compound & symmetry & system & method & remark & E$_f$ [eV] \\
\hline
Pb$_7$S$_2$Se$_2$Te$_3$ & P$\bar{1}$, #2 & neutral Pb vacancy (next to 2 Se and 4 Te), 28-atom cell, from the pure elements & LAK & doubtful: it includes the strain energy of another functional's geometry & 2.16 \\
V$_{13}$Pd$_3$ & Amm2, #38 & neutral vanadium vacancy (site 1 of 7), 32-atom cell, V-rich & r²SCAN & - & 2.79 \\
ordered Hf$_{0.25}$Zr$_{0.75}$Se$_2$ & R$\bar{3}$m, #166 & neutral interstitial Li, 24-atom cell, from the pure elements & SOGGA & doubtful: it includes the strain energy of another functional's geometry & -1.84 \\
RbKZnGe & Amm2, #38 & neutral Zn vacancy, 32-atom cell, from the pure elements & PET-OMat-S (machine-learned potential) & - & 1.24 \\
YScFe$_2$CGe$_2$ & Cm, #8 & neutral Fe antisite on the C site, 28-atom cell, from the pure elements & PBEsol & - & 2.65 \\
V$_6$MnIn & Pm$\bar{3}$, #200 & neutral vanadium antisite on the In site, 32-atom cell, from the pure elements & r²SCAN+rVV10 & - & -0.77 \\
NbWMo2Si8 & I4/mmm & neutral Si vacancy (next to 4 Mo, 1 Nb and 5 Si), 24-atom cell, from the pure elements & PBEsol & - & 3.36 \\
In$_6$AlP$_5$Sb$_2$ & P1, #1 & neutral P interstitial, 28-atom cell, from the pure elements & r²SCAN & doubtful & 2.28 \\